Computed values

* MgCd3S4 (P3m1, trigonal): MACE-MPA-0 (machine-learned potential) stiffness matrix element C44 12.89 GPa
* Ge2SbScSe5, 2D sheet: DFT-r2SCAN (remark: doubtful) EA 4.02 eV
* Ta2Ru2PtCo3 (C2/m, monoclinic): DFT-PBEsol D_calc 14.67 g cm⁻³, average nearest-neighbour interatomic distance 2.632 Å, unit-cell parameter a 9.061 Å, cell parameter along the b axis 5.362 Å, c 5.333 Å, conventional-cell β 125.1 °
* NiAs-type scandium monotelluride (P6_3/mmc, hexagonal): DFT-PBE N(E) within ~0.2 eV of E_F 0.786 states/eV per atom, average Fermi velocity 3.407 10⁵ m/s